Ta2PdS6 in C2/m, Ru substituting for Ta, 1 in 6 / vdW-DF2 / density of states N(E) averaged over approximately EF ± 0.4 eV 0.239 states/eV per atom
Cu7 Pt4 Rh1 in P3̄m1, Au_Cu (site 4 of 4), 14.3% Au substitution / HSE06 / density of states N(E) averaged over approximately EF ± 0.4 eV 0.410 states/eV per atom
S2 Se6 Ta1 W3 in Pmm2, neutral V_W (site 2 of 3), 24-atom simulation cell / LDA / density of states N(E) averaged over approximately EF ± 0.4 eV 0.274 states/eV per atom
Al3 Fe1 Ir4 in P4/mmm, neutral V_Al (site 3 of 3), 32-atom simulation cell / PBEsol / density of states N(E) averaged over approximately EF ± 0.4 eV 0.385 states/eV per atom / electron spin polarization in an energy window around EF -26.09 % / total spin magnetic moment of the cell 17.15 Bohr magnetons / maximum local spin moment 3.168 Bohr magnetons
Ge1 Si1 Sn3 in Imma / LDA / density of states N(E) averaged over approximately EF ± 0.4 eV 0.092 states/eV per atom / mixing energy relative to Sn₃Si₂ and Sn₃Ge₂ in the Imma structure 4.939 meV atom⁻¹
Co1 Pd3 Si4 in Pm, Ni_Co, 1 out of 4 / PBEsol / density of states N(E) averaged over approximately EF ± 0.4 eV 0.271 states/eV per atom
Al2 Cu3 Y1 in P6/mmm, neutral Yᵢ, 54-atom simulation cell / r²SCAN / density of states N(E) averaged over approximately EF ± 0.4 eV 0.429 states/eV per atom
HfTiSe2Te2 in P3m1, As substituting for Te (site 1 of 4), 1 in 12 / vdW-DF-cx / density of states N(E) averaged over approximately EF ± 0.4 eV 0.383 states/eV per atom
Ge1 Sn1 in Cm / HSE06 / density of states N(E) averaged over approximately EF ± 0.4 eV 0.050 states/eV per atom
Zr6InAl in Pm-3, neutral Al-on-In antisite, 32-atom cell / r²SCAN / density of states N(E) averaged over approximately EF ± 0.4 eV 1.078 states/eV per atom
Al2 Cr1 Mo3 V6 in I4mm / HSE06 / density of states N(E) averaged over approximately EF ± 0.4 eV 0.523 states/eV per atom / mixing energy relative to V₃Cr₂Al and V₃Mo₂Al in the P4/mmm structure 19.86 meV atom⁻¹
As2 Bi1 P1 Sb2 Sc6 in C2/m / PBEsol / density of states N(E) averaged over approximately EF ± 0.4 eV 0.284 states/eV per atom / mixing energy relative to Sc₆As₃Sb₂Bi and Sc₆P₃Sb₂Bi in the C2/m structure 0.896 meV atom⁻¹
B4 Co3 Fe1 in Pm, Cu_Co (site 3 of 3), 16.7% Cu substitution / r2SCAN+rVV10 / density of states N(E) averaged over approximately EF ± 0.4 eV 0.366 states/eV per atom / electron spin polarization in an energy window around EF -7.90 % / total spin magnetic moment of the cell 1.908 Bohr magnetons / maximum local spin moment 1.535 Bohr magnetons
Cd1 S12 Ta5 in P6̄2m, short dopant–dopant distance / r²SCAN / density of states N(E) averaged over approximately EF ± 0.4 eV 0.504 states/eV per atom
Ca3 Cu7 Zn2 in R3̄m / PBEsol / density of states N(E) averaged over approximately EF ± 0.4 eV 0.464 states/eV per atom / Hill shear modulus 29.61 GPa / Young's modulus (Voigt–Reuss–Hill average) 79.42 GPa / elastic stiffness coefficient c11 114.8 GPa / elastic stiffness coefficient c12 66.51 GPa / elastic stiffness coefficient c13 61.43 GPa
B1 Ir6 Ti2 in Fm3̄m, neutral V_B, 36-atom simulation cell / HSE06 / density of states N(E) averaged over approximately EF ± 0.4 eV 0.252 states/eV per atom
Ag1 F4 Mg1 in P2₁/c, neutral V_F (3-fold site), 24-atom simulation cell / r²SCAN (remark: doubtful: the average over energy may be far from the value at the Fermi level itself, and can even change the other way) / density of states N(E) averaged over approximately EF ± 0.4 eV 0.339 states/eV per atom
Mo7 Nb4 Pb1 Ti4 in Imma, distant pair / r2SCAN+SOC / density of states N(E) averaged over approximately EF ± 0.4 eV 0.938 states/eV per atom
FeMn2S4 in Cm, neutral S vacancy (site 2 of 3), 28-atom cell / HSE06 / density of states N(E) averaged over approximately EF ± 0.4 eV 0.174 states/eV per atom / electron spin polarization in an energy window around EF -3.82 % / total spin magnetic moment of the cell 2.098 Bohr magnetons / maximum local spin moment 4.299 Bohr magnetons
A15 trimolybdenum silicide, Co_Mo, 1 out of 24 / LDA / density of states N(E) averaged over approximately EF ± 0.4 eV 0.567 states/eV per atom / total spin magnetic moment of the cell 0.000 Bohr magnetons / maximum local spin moment 0.000 Bohr magnetons
Al3 Ru2 in I4/mmm, Cu_Ru, 1 out of 10 / HSEsol / density of states N(E) averaged over approximately EF ± 0.4 eV 0.177 states/eV per atom
C3 Ta2 Ti1 in P3̄m1, Cl_C (site 4 of 4), 1 out of 24 / SCAN+rVV10 / density of states N(E) averaged over approximately EF ± 0.4 eV 0.236 states/eV per atom
Bi4SeTe5 in Imm2 / r2SCAN+rVV10 / density of states N(E) averaged over approximately EF ± 0.4 eV 0.578 states/eV per atom
hexagonal MnCoGe in P63/mmc, Ir substituting for Co, 1 in 12 / HSE06 / density of states N(E) averaged over approximately EF ± 0.4 eV 0.275 states/eV per atom / electron spin polarization in an energy window around EF -19.40 % / total spin magnetic moment of the cell 55.74 Bohr magnetons / maximum local spin moment 3.943 Bohr magnetons
Cu1 Ga1 La1 in P31m, Mg_Cu (next to 3 Ga and 6 La), 1 out of 18 / r2SCAN+SOC / density of states N(E) averaged over approximately EF ± 0.4 eV 0.551 states/eV per atom
Al3 Pt2 Ru2 Ti1 in P4mm / PBEsol / density of states N(E) averaged over approximately EF ± 0.4 eV 0.349 states/eV per atom
As8 Hf2 Ni3 Zr2 in P4̄m2, Si_As (site 3 of 4), 6.25% Si substitution / PBEsol / density of states N(E) averaged over approximately EF ± 0.4 eV 0.470 states/eV per atom
Al1 La3 O1 in Pm3̄m, S_O, 1 out of 8 / OFR2 / density of states N(E) averaged over approximately EF ± 0.4 eV 0.713 states/eV per atom
Al1 Rh9 V2 in P4/mmm, neutral Rh_V, 48-atom simulation cell / LDA / density of states N(E) averaged over approximately EF ± 0.4 eV 0.896 states/eV per atom
Ni4 U1 Zn1 in F4̄3m, Mg_Zn, 1 out of 4 / r2SCAN+SOC / density of states N(E) averaged over approximately EF ± 0.4 eV 1.216 states/eV per atom
Hf2ZrAuN in P4/mmm / PBEsol / density of states N(E) averaged over approximately EF ± 0.4 eV 0.598 states/eV per atom / Hill shear modulus 88.38 GPa / Young's modulus (Voigt–Reuss–Hill average) 228.4 GPa / mixing energy relative to Hf₃AuN and Zr₃AuN in the Pm3̄m structure -0.729 meV atom⁻¹ / isotropic Poisson ratio (VRH) 0.292 / polycrystalline longitudinal elastic wave velocity vl 4.803 km/s
Au1 In1 Sb1 in F4̄3m, Si_Sb, 1 out of 8 / rev-vdW-DF2 (remark: doubtful) / density of states N(E) averaged over approximately EF ± 0.4 eV 0.514 states/eV per atom